First-principles data

1. the intermediate in the aqueous cleavage of the Si-O bond of Si(CH3)3-OSiH3 (a cluster model of a low-k organosilicate) by NH2O⁻, 3 further explicit waters, etchant at 1 mol/L, associative path; at this point: adduct: ωB97M-V/SMD//B3LYP-D4 Wiberg bond index of the Si–O bond to the leaving group 0.48, IAO net charge q(Si) of the central atom 1.51 e, q_IAO(leaving O) -1.05 e
2. first TS of the aqueous Si(OH)3-OSiH3 + H3PO4 reaction (Si-O bond breaking, cluster model of SiO2), 3 further explicit waters, etchant at 1 mol/L, associative path; at this point: Si-O forms: ωB97M-V/SMD//B3LYP-D4 Wiberg bond index of the Si–O bond to the leaving group 0.66, IAO net charge q(Si) of the central atom 1.90 e, q_IAO(leaving O) -1.03 e, WBI(Si–O, forming) 0.24
3. second transition state in the aqueous cleavage of the Si-O bond of Si(OH)2-O in the ring Si(OH)2O(Si(OH)2O) (a cluster model of strained SiO2) by HF, 3 further explicit waters, etchant at 1 mol/L, associative path; at this point: Si-O breaks and H transfer: ωB97M-V/SMD//B3LYP-D4 Wiberg bond index of the Si–O bond to the leaving group 0.35, IAO net charge q(Si) of the central atom 1.95 e, q_IAO(leaving O) -0.93 e
4. the first transition state in the aqueous cleavage of the Si-O bond of Si(OH)2(O⁻)-OSiH3 (a cluster model of SiO2 in an alkali) by HF with H3O⁺, 3 further explicit waters, etchant at 1 mol/L, its parts already together, associative path; at this point: Si-F forms: ωB97M-V/SMD//B3LYP-D4 Wiberg bond index of the Si–O bond to the leaving group 0.67, IAO net charge q(Si) of the central atom 1.92 e, q_IAO(leaving O) -1.03 e, WBI(Si–F, forming) 0.19